Computed values

bare anatase TiO2(101), ordered monolayer of the carboxylic acid C19H38O2 (R-COOH → RCOO* + H*, R = octadecyl, H* on a surface anion), 3.45 molecules per nm², 2 per cell by rev-vdW-DF2 (remark: not checked against measurements) -> ΔE$_{rxn}$ per molecule (vs uncoated surface + gas, negative if favourable) -2.71 eV, monolayer formation energy per unit area from the uncoated surface and the gas (negative if favourable) -9.3 eV/nm²
unmodified molybdenum (110), ordered monolayer of the phosphonic acid C6H7O3P (R-PO(OH)2 → RPO3H* + ½ H2, R = phenyl), molecular coverage 4.77 nm⁻², 2 per periodic cell by optB88-vdW on rev-vdW-DF2 geometries (remark: not checked against measurements) -> ΔE$_{rxn}$ per molecule (vs uncoated surface + gas, negative if favourable) -3.47 eV
bare Cu(100), ordered monolayer of the thiol C12H23F3S (R-SH → RS* + ½ H2, R = 12,12,12-trifluorododecyl), 4.51 molecules per nm², 2 per cell by rev-vdW-DF2 (remark: not checked against measurements; without the metal adatoms that real thiolates bind) -> ΔE$_{rxn}$ per molecule (vs uncoated surface + gas, negative if favourable) -2.40 eV, monolayer formation energy per unit area from the uncoated surface and the gas (negative if favourable) -10.8 eV/nm²
unmodified tungsten (110), ordered monolayer of the phosphonic acid C12H27O3P (R-PO(OH)2 → RPO3* + H2, R = dodecyl), molecular coverage 4.72 nm⁻², 1 per periodic cell by rev-vdW-DF2 (remark: not checked against measurements) -> ΔE$_{rxn}$ per molecule (vs uncoated surface + gas, negative if favourable) -4.35 eV, monolayer formation energy per unit area from the uncoated surface and the gas (negative if favourable) -20.5 eV/nm², work function of the surface without the monolayer 5.07 eV
bare TiN(100) surface, ordered monolayer of the amine C12H27N (R-NH2 → RNH2*, R = dodecyl), molecular coverage 3.2 nm⁻², 2 per periodic cell by r2SCAN+rVV10 on rev-vdW-DF2 geometries (remark: not checked against measurements) -> ΔE$_{rxn}$ per molecule (vs uncoated surface + gas, negative if favourable) -1.97 eV, work function of the surface without the monolayer 2.79 eV
α-Al$_{2}$O$_{3}$(0001) (hydroxylated, 15.3 μ-OH/nm²), ordered monolayer of the silanetriol C12H12O3Si (O-H* + R-Si(OH)3 → O-Si(OH)2R* + H2O, R = biphenyl-4-yl), molecular coverage 5.11 nm⁻², 2 per periodic cell by BEEF-vdW on rev-vdW-DF2 geometries (remark: not checked against measurements; the silanes aren't cross-linked) -> ΔE$_{rxn}$ per molecule (vs uncoated surface + gas, negative if favourable) 1.23 eV
HfO$_{2}$($\bar{1}$11) (monoclinic, clean surface), ordered monolayer of the phosphonic acid C11H25O4P (R-PO(OH)2 → RPO3H* + H*, R = 11-hydroxyundecyl, H* on a surface anion), molecular coverage 4.58 nm⁻², 2 per periodic cell by optB88-vdW on rev-vdW-DF2 geometries (remark: not checked against measurements; a proton has passed between the heads, so the equation gives their average form) -> ΔE$_{rxn}$ per molecule (vs uncoated surface + gas, negative if favourable) -4.09 eV
bare Cu$_{2}$O(111) surface, ordered monolayer of the thiol C11H24OS (R-SH → RS* + H*, R = 11-hydroxyundecyl, H* on a surface anion), molecular coverage 4.84 nm⁻², 3 per periodic cell by BEEF-vdW on rev-vdW-DF2 geometries (remark: not checked against measurements; a non-stoichiometric surface may be more stable; the molecules pull a cation off the surface, and may etch it) -> ΔE$_{rxn}$ per molecule (vs uncoated surface + gas, negative if favourable) -2.21 eV
unmodified ruthenium (0001), ordered monolayer of the thiol C7H8S (R-SH → RS* + ½ H2, R = benzyl), molecular coverage 3.97 nm⁻², 2 per periodic cell by rev-vdW-DF2 (remark: not checked against measurements) -> ΔE$_{rxn}$ per molecule (vs uncoated surface + gas, negative if favourable) -2.56 eV, monolayer formation energy per unit area from the uncoated surface and the gas (negative if favourable) -10.2 eV/nm², work function of the surface without the monolayer 5.36 eV